Simulation summary

- Hf2TiB4N (R-3m, no. 166): r2SCAN crystal density 9.76 g/cc, energy above the lowest-energy combination of other phases 43 meV atom⁻¹, energy of cohesion 7.13 eV/atom, DOS at the Fermi level 0.19 per eV per atom
- Pd5Ag3Au4 (P-4m2), spin-orbit: if heavy: the bands' velocities (r²SCAN, with PBEsol's spin-orbit correction) intraband plasma energy at the r2SCAN level 4.02 eV
- Sr4Au2BiSb (P4/mmm, no. 123): r²SCAN+rVV10 magnetic moment 0.00 μB per atom
- LiCuCl4 (P21/c, no. 14): r²SCAN+U+rVV10 E_form -1.00 eV/atom
- Zr4Ni4GaGe2P (I-42m): r2SCAN E_form -0.87 eV/atom
- MnFe3Si4 (R3, no. 146), j: 1.0, double counting: fixed, bands: r2scan, kelvin: 600: r²SCAN+DMFT at 600 K with J = 1 eV and a fixed double counting, paramagnetic, with an assumed rate for phonons DMFT resistivity in the paramagnetic state at 600 K 337 μΩ cm
- GdYH2O2 (I-42d): r2SCAN E_form -2.45 eV/atom
- MgZn5As4 (I41cd, no. 110): HSE06 calculated E_gap 1.20 eV
- KTiOF3 (Ama2, no. 40): r²SCANh, of the electrons alone, at long wavelengths birefringence Δn 0.200, index of refraction 1.564
- Au4Al3 (Im-3m, no. 229): PBEsol E_form -0.34 eV/atom
- Cd4Se3S (P-43m, no. 215), temperature: 300: PBEsol κ_lat,c (300 K, BTE, PBEsol) 6.90 W/m·K
- CsAuSi2Cl6 (Pa-3, no. 205), window: 120 400: r2SCAN position of the strongest Raman peak between 120 and 400 cm⁻¹ 287 cm-1, Raman efficiency of the most intense line between 120 and 400 cm⁻¹ 238.4 10⁻⁹ per cm and steradian, differential Raman cross-section per unit volume summed over all non-LO lines between 120 and 400 cm⁻¹ 372.8 10⁻⁹ per cm and steradian, area of the dominant Raman band in the 120–400 cm⁻¹ window normalised to the whole-spectrum area 30 %, highest Γ-point phonon frequency without LO–TO splitting 532 cm-1